DFT results

Calculations on a Va_Si-P_C pair in 4H-CSi (P63mc, #186) (C on h and Si on k, m = 1 μB at charge -2, m = 0 μB at charge -3, q = -3 in a metastable configuration) with HISS (remark: the same atoms are lower as another defect) yield a mass-weighted displacement ΔQ between the charge states (-2/-3) of 0.80 amu^½ Å and a largest displacement of an atom between the charge states (-2/-3) of 0.06 Å.

Calculations on a H_i-Mg_Si pair in α-quartz O2Si (P3221, #154) (M_tot = 1 μ_B at q = +2, M_tot = 0 μ_B at q = +1) with HSE (remark: it has rearranged away from the named sites; the same atoms are lower as another defect) yield a mass-weighted displacement ΔQ between the charge states (+2/+1) of 2.61 amu^½ Å and a largest displacement of an atom between the charge states (+2/+1) of 0.27 Å.

With HSE, we obtain for interstitial Ti in monoclinic HfO2 (P21/c) (net spin 0 μB at charge +2 and 1 μB at charge +1) (remark: the spin is unsure) a mass-weighted displacement ΔQ between the charge states (+2/+1) of 1.91 amu^½ Å and a largest displacement of an atom between the charge states (+2/+1) of 0.14 Å.

Calculations on Pt on Si's site next to interstitial Na in diamond cubic Si (Fd-3m) (net spin 0 μB at charge +1 and 1 μB at charge 0) with DD-r²SCAN (remark: the spin is unsure) yield a mass-weighted displacement ΔQ between the charge states (+1/0) of 2.14 amu^½ Å and a largest displacement of an atom between the charge states (+1/0) of 0.14 Å.

With DD-r²SCAN, we obtain for Re on Si's site in β-Si3N4 (P63/m) (net spin 1 μB at charge -4 and 2 μB at charge -5, in a metastable form at charge -5) (remark: one charge is never the lowest (negative U); an unsure charge correction) a mass-weighted displacement ΔQ between the charge states (-4/-5) of 4.04 amu^½ Å and a largest displacement of an atom between the charge states (-4/-5) of 0.51 Å.

Calculations on a Va_N-Sn_Ga pair in wurtzite GaN (P63mc, #186) (M_tot = 1 μ_B at q = +1, M_tot = 0 μ_B at q = 0) with DD-r²SCAN yield a mass-weighted displacement ΔQ between the charge states (+1/0) of 3.71 amu^½ Å and a largest displacement of an atom between the charge states (+1/0) of 0.25 Å.

With r²SCAN, we obtain for Rh on Ge's site in diamond-cubic Ge (Fd-3m) (net spin 1 μB at charge 0 and 0 μB at charge -1) a mass-weighted displacement ΔQ between the charge states (0/-1) of 5.98 amu^½ Å and a largest displacement of an atom between the charge states (0/-1) of 0.26 Å.

Calculations on Re_Zr in monoclinic O2Zr (M_tot = 1 μ_B at q = -4, M_tot = 0 μ_B at q = -5) with HISS (remark: one charge is never the lowest (negative U); an unsure charge correction) yield a mass-weighted displacement ΔQ between the charge states (-4/-5) of 1.95 amu^½ Å and a largest displacement of an atom between the charge states (-4/-5) of 0.12 Å.

Calculations on Rh_Ga in GaInO4Zn (P2/m, #10) (ordered cation arrangement, net magnetization 0 μB (q = +2), 1 μB (q = +1)) with r²SCAN (remark: one charge would lose its carrier to a band) yield a mass-weighted displacement ΔQ between the charge states (+2/+1) of 2.45 amu^½ Å and a largest displacement of an atom between the charge states (+2/+1) of 0.16 Å.

Calculations on a vacancy of Ga in zinc-blende GaAs (F-43m) (net spin 1 μB at charge -2 and 0 μB at charge -3) with r²SCAN yield a mass-weighted displacement ΔQ between the charge states (-2/-3) of 2.37 amu^½ Å and a largest displacement of an atom between the charge states (-2/-3) of 0.14 Å.

Calculations on a 2Ga+1Al-backed N dangling-bond trap near Si3N4 on polar-face Al0.25Ga0.75N (N-face Al0.25Ga0.75N(000-1)/Si3N4, interface no. 2, 1.0 Å on the Al0.25Ga0.75N side) with HSE (remark: one site in one model; a metastable level; the defect moves or rebonds away from this site; a nearby site is lower; a lower state of another sort isn't counted; this method failed its lab check on Si and SiC; includes rebonding) yield a mass-weighted displacement ΔQ between the charge states (+1/0) of 6.6 amu^½ Å.

With HISS, we obtain for Fe on Al's site in α-Al2O3 (R-3c) (net spin 2 μB at charge +1 and 3 μB at charge 0, in a metastable form at charge 0) (remark: a lower electronic state was found) a mass-weighted displacement ΔQ between the charge states (+1/0) of 1.39 amu^½ Å and a largest displacement of an atom between the charge states (+1/0) of 0.18 Å.